Computed values

Within r2SCAN, trigonal ordered Sc0.5Al0.5N in No. 156 (under 7.5 GPa) is found to have a change in volume of -4.068 %.